vdW-DF2 run on Ta(NMe2)5 adsorbed on bare Mo(110), coverage 0.89 per nm², reacted: split into TaC8H24N4 (on Mo) and C2H6N (on Mo), 1 Ta-N bond opened (remark: the same calculation in r2SCAN+rVV10 missed its lab check; other products may be lower) finished: energy change on reactive adsorption of the gas-phase molecule (negative if exothermic) = -0.99 eV